First-principles data

| formula | system | method | remark | C_Q (e²qQ/h) of ¹⁷O [MHz] | η (EFG) |
|---|---|---|---|---|---|
| low-density amorphous structure of InGaZnO4 at 5.24 grams per cubic centimetre | O atom (bonded to 2 Ga and 1 Zn; to 1 In, 2 Ga and 1 Zn without the defect; 2.83 Å from the defect) at interstitial H (charge -1; as a hydroxyl; nearest metals In at 2.6 Å, Zn at 2.6 Å, Ga at 3.0 Å, Ga at 3.0 Å and Ga at 3.1 Å) | DFT-r2SCAN | such values missed their lab check; a learned potential made the glass; metals trap two of the electrons, and in HSE06 such forms are almost never as stable as charge +1 | 4.75 | 0.58 |